First-principles data

Crystal, Space group, System, Theory, Remark, Result
monoclinic zirconium oxide, -, "(La_Zr + Ge_Zr) complex, charge 0, spin 1/2, about C1 symmetry, nucleus: Zr with 7 O at 2.06 to 2.21 Å, 2.18 Å from the atom with the most spin", PBEsol on HSE06 geometries, "a lower, rearranged state exists", quadrupole interaction constant eQV_zz/h for zirconium-91 -25.9 MHz; net spin within the atom's Voronoi cell -0.005 electrons
HfZrO4, Pc, "Mn on Hf's site, polar orthorhombic phase, Hf and Zr in alternate (001) planes, charge +1, spin 2, about C1 symmetry, nucleus: Zr with 7 O at 2.02 to 2.33 Å, 3.28 Å from the atom with the most spin", r²SCAN on HSE06 geometries, "not checked against measurements; a state with opposed spins is lower; the ground state is unsure; the sign means little, as η is near 1", quadrupole interaction constant eQV_zz/h for zirconium-91 25.9 MHz
w-aluminum nitride, -, "(Zr_Al + Ti_Al) complex, charge 0, spin 1, about Cs symmetry, nucleus: Zr with 5 N at 2.03 to 2.70 Å, part of the defect, 2.81 Å from the atom with the most spin", r²SCAN on HSE06 geometries, "not checked against measurements; the ground state is unsure; the sign means little, as η is near 1", quadrupole interaction constant eQV_zz/h for zirconium-91 32.1 MHz
monoclinic hafnium dioxide, "P21/c, No. 14", "(Zr_Hf + Y_Hf) complex, charge 0, spin 1/2, about C1 symmetry, nucleus: Zr with 7 O at 1.99 to 2.26 Å, part of the defect, 3.72 Å from the atom with the most spin", hybrid DFT (HSE06), "the sign means little, as η is near 1", quadrupole interaction constant eQV_zz/h for zirconium-91 -28.7 MHz; EFG asymmetry (Vxx − Vyy)/Vzz 0.94
zirconium orthosilicate, "I41/amd, No. 141", "V_Zr defect, charge -1, spin 1/2, about C1 symmetry, nucleus: Zr with 8 O at 1.98 to 2.38 Å, 2.38 Å from the atom with the most spin", PBEsol on HSE06 geometries, this charge is never the stable one; the state is in doubt, quadrupole interaction constant eQV_zz/h for zirconium-91 -43.2 MHz; net spin within the atom's Voronoi cell -0.009 electrons
alpha-Al2O3, R-3c, "Ge on Al's site next to Zr on Al's site, charge -1, spin 1/2, about C3 symmetry, nucleus: Zr with 6 O at 2.01 to 2.18 Å, part of the defect, 2.68 Å from the atom with the most spin", DD-PBE0 on HSE06 geometries, -, quadrupole interaction constant eQV_zz/h for zirconium-91 -10.7 MHz; net spin within the atom's Voronoi cell 0.188 electrons